Computed values

| Crystal | Space group | Case | Theory | Remark | Defect formation energy [eV] |
|---|---|---|---|---|---|
| ordered Sn0.4Si0.6 | R3m, No. 160 | neutral vacant silicon site (VSi) (site 6 of 6), 30-atom supercell, Si-rich conditions | MACE-MPA-0 (machine-learned potential) | - | 1.0 |
| GeSb2Se4 | R-3m, No. 166 | neutral native selenium interstitial (Se_i), 28-atom supercell, referenced to the pure elements | BLYP | doubtful: it includes the strain energy of another functional's geometry | 3.8 |
| SnPtSSe3 | P3m1, No. 156 | neutral vacant sulfur site (VS), 24-atom supercell, referenced to the pure elements | PBE+D3(BJ) | - | 1.7 |
| HgZnSiSe4 | I-4, No. 82 | neutral vacant silicon site (VSi), 35-atom supercell, referenced to the pure elements | MACE-MPA-0 (machine-learned potential) | - | 2.4 |
| ordered Ga0.5Al0.5Sb | Cm, No. 8 | neutral aluminum on the antimony site (AlSb) (next to 1 Al and 3 Ga), -1% biaxial (11-20) strain, 32-atom supercell, elemental reference states | LDA | doubtful: it includes the strain energy of another functional's geometry | 1.8 |
| copper indium gallium telluride (Cu2InGaTe4) | I-4, No. 82 | neutral native indium interstitial (In_i), 32-atom supercell, referenced to the pure elements | PET-OMAD-S (machine-learned potential) | - | 1.2 |
| ordered Sn0.2Ge0.8 | C2/m, No. 12 | neutral hydrogen in an interstitial position (H_i), 30-atom supercell, Ge-rich conditions | GGA-PBE | doubtful: it includes the strain energy of another functional's geometry | 1.5 |
| B2 PtAl | Pm-3m, No. 221 | neutral vacant platinum site (VPt), 32-atom supercell, Pt-rich conditions | GGA-PBEsol | - | 1.3 |
| AlInGa2P3As | Pm, No. 6 | neutral vacant arsenic site (VAs), 32-atom supercell, referenced to the pure elements | SevenNet-0+D3(BJ) (machine-learned potential) | - | 2.2 |
| ordered AlP0.8As0.2 | I-4, No. 82 | neutral vacant arsenic site (VAs), 40-atom supercell, referenced to the pure elements | GGA-PBE | - | 4.2 |
| L12 ThRh3 | - | neutral thorium on the rhodium site (ThRh), 32-atom supercell, Th-rich conditions | r²SCAN | doubtful | -0.2 |
| hafnium zirconium nitride (HfZrN) | Pmn21, No. 31 | neutral vacant zirconium site (VZr), 24-atom supercell, referenced to the pure elements | r²SCAN | - | 4.0 |
| ZrWS3Se | P3m1 | neutral W vacancy, 24-atom cell, from the pure elements | TPSS | doubtful: it includes the strain energy of another functional's geometry | 5.4 |
| intermetallic PtAu | R-3m, No. 166 | neutral nitrogen in an interstitial position (N_i), 32-atom supercell, Au-rich conditions | PET-OMat-S (machine-learned potential) | - | 2.1 |
| ordered In0.5Ga0.5S | Pmn21, No. 31 | neutral vacant sulfur site (VS) (next to 1 Ga and 2 In), 32-atom supercell, referenced to the pure elements | r²SCAN | doubtful: it includes the strain energy of another functional's geometry | 2.4 |
| HfSeTe | P3m1, No. 156 | neutral vacant hafnium site (VHf), 27-atom supercell, referenced to the pure elements | PET-OMat-S (machine-learned potential) | doubtful: it includes the strain energy of another functional's geometry | 4.5 |
| AgNO2 | Imm2, No. 44 | neutral vacant nitrogen site (VN), 32-atom supercell, referenced to the pure elements | r²SCAN+D3(BJ) | - | 1.2 |
| potassium iron sulfide (KFe2S3) | Cmcm, No. 63 | neutral vacant sulfur site (VS) (4-fold site), 24-atom supercell, referenced to the pure elements | MACE-MPA-0 (machine-learned potential) | - | 2.9 |
| ordered SiTe0.5S1.5 | C2, No. 5 | neutral vacant sulfur site (VS) (site 1 of 2), 36-atom supercell, referenced to the pure elements | WC | doubtful: it includes the strain energy of another functional's geometry | 2.2 |
| demicheleite-(I) (BiSI) | - | neutral vacant iodine site (VI), 24-atom supercell, referenced to the pure elements | LAK | doubtful: it includes the strain energy of another functional's geometry | 2.1 |
| manganese nickel phosphide (MnNiP) | P-62m, No. 189 | neutral manganese on the nickel site (MnNi), 27-atom supercell, referenced to the pure elements | PET-OMat-S (machine-learned potential) | - | -0.1 |
| zirconium nitride (ZrN) | Cmcm, No. 63 | neutral vacant zirconium site (VZr), +2.25% biaxial (10-10) strain, 32-atom supercell, Zr-rich conditions | PET-OMat-S (machine-learned potential) | - | 4.1 |
| mercury zinc telluride (Hg2ZnTe3) | C2, No. 5 | neutral vacant zinc site (VZn), 24-atom supercell, referenced to the pure elements | PET-OMAD-S (machine-learned potential) | - | 1.5 |
| K3ClI2 | C2/m, No. 12 | neutral vacant chlorine site (VCl), (11-20) biaxial strain ε = +2.4% (indexed on the ordered crystal's axes), 24 atoms per cell, elemental reference states | GGA-PBEsol | - | 4.3 |
| B2 TiZn | Pm-3m | neutral Zn vacancy, 32-atom cell, Zn-rich | revTPSS | doubtful: it includes the strain energy of another functional's geometry | 2.3 |
| IrPtNi2Si4 | Pm | neutral Ni interstitial, 32-atom cell, from the pure elements | LDA | doubtful: it includes the strain energy of another functional's geometry | 0.2 |
| NbWS3Se | P3m1, No. 156 | neutral vacant sulfur site (VS) (site 3 of 3), 24-atom supercell, referenced to the pure elements | PBE+D3(BJ) | - | 3.8 |
| titanium platinum silicide (TiPtSi) | I-4m2, No. 119 | neutral vacant silicon site (VSi), (001) biaxial strain ε = -0.8% (indexed on the ordered crystal's axes), 24 atoms per cell, elemental reference states | PET-OMat-S (machine-learned potential) | - | 3.6 |
| post-perovskite CaPtO3 | - | neutral vacant oxygen site (VO) (4-fold site), 30-atom supercell, referenced to the pure elements | MACE-MPA-0 (machine-learned potential) | - | 3.0 |
| ordered InAs0.5P0.5 | P-4m2, No. 115 | neutral vacant arsenic site (VAs), 32-atom supercell, referenced to the pure elements | r²SCAN | doubtful: it includes the strain energy of another functional's geometry | 2.8 |
| m-GaTe | - | neutral vacant gallium site (VGa) (site 1 of 3), 36-atom supercell, Ga-rich conditions | PBE+D3(BJ) | - | 1.7 |
| Ga6PAs3Sb2 | Pmm2, No. 25 | neutral vacant gallium site (VGa) (site 5 of 6), 24-atom supercell, referenced to the pure elements | SevenNet-l3i5+D3(BJ) (machine-learned potential) | - | 1.8 |